Computed values

MS2 run on ScHOSe [P21/m], same cell size and shape as LuHOSe finished: effective mass of electrons = 1.25 m_0
GGA-PBEsol run on ZnCd5S4TeSe [Pm] finished: effective mass of electrons = 0.08 m_0
WC run on mercury tungstate [I41/a] finished: effective mass of electrons = 0.56 m_0
GGA-PBEsol run on KCs2HS2O8 [C2/m] finished: effective mass of electrons = 0.48 m_0
M06-SX run on tin monosulfide [P21/m] finished: effective mass of electrons = 0.22 m_0 [lab value: SnS (Pnma): electron mass 0.45 m_e (density-of-states, approximate)]
LAK run on Al4ScN5 [Immm], ε_biax = -3.6% in the (001) plane finished: effective mass of electrons = 0.53 m_0
N12 run on potassium hexafluorobismuthate [R-3] finished: effective mass of electrons = 1.31 m_0
GGA-PBEsol run on Zn4SSe3 [Amm2], -1.5% uniaxial strain along [010] finished: effective mass of electrons = 0.11 m_0
TASK run on krypton [Fm-3m], pressurized to 1.5 GPa finished: effective mass of electrons = 0.45 m_0 [lab value: Kr (solid, Fm-3m) at ambient pressure: electron mass 0.5 m_e (from Wannier series of methyl iodide impurity, impurity absorption spectra)]
v2-sregTM run on Na2ScBiSe2S2 [P2/m], +0.5% biaxial strain in the (001) plane (remark: doubtful) finished: effective mass of electrons = 0.82 m_0
r2SCAN+D3(BJ) run on H5NCl2 [Imm2], +3.6% shear strain between [010] and [001] finished: effective mass of electrons = 0.46 m_0
HSEsol run on BiScMg2O6 [R3] finished: effective mass of electrons = 0.55 m_0
GGA-PBEsol run on ZrGe2O6 [P-31m] (remark: doubtful) finished: effective mass of electrons = 0.82 m_0
TPSS run on potassium cyanide [R3m] (remark: doubtful) finished: effective mass of electrons = 1.01 m_0
r²SCAN run on Hf2In2O7 [C2/m] finished: effective mass of electrons = 0.46 m_0
optB86b-vdW run on Ti2ZrBaO7 [C2] finished: effective mass of electrons = 2.08 m_0
DFT-LDA run on ZrNaPO5 [C2/c], ε_biax = +3.6% in the (001) plane (remark: doubtful) finished: effective mass of electrons = 1.45 m_0
GFN1-xTB (tight binding) run on karrooite (magnesium dititanate) (remark: doubtful) finished: effective mass of electrons = 2.26 m_0
GGA-PBEsol run on In2AlAs3 [Cm] finished: effective mass of electrons = 0.03 m_0
r²SCAN run on K2Ga2As3 [P21/c], +2.25% uniaxial strain along [100], other dimensions held finished: effective mass of electrons = 0.19 m_0
HSE12s run on CaHfN2 [I41/amd] finished: effective mass of electrons = 0.22 m_0
r2SCAN+D3(BJ) run on C5H5BrClN [Pca21] finished: effective mass of electrons = 3.51 m_0
PBEsol+D3 run on carbon disulfide [P42/mnm] finished: effective mass of electrons = 0.97 m_0
DFT-LDA run on silicon carbide [P3m1], shear strain of +1.5% between the [11-20] and [0001] directions (remark: doubtful) finished: effective mass of electrons = 0.35 m_0 [lab value: unstrained SiC (alpha, wurtzite, P63mc): electron mass 0.6 m_e (300 K)]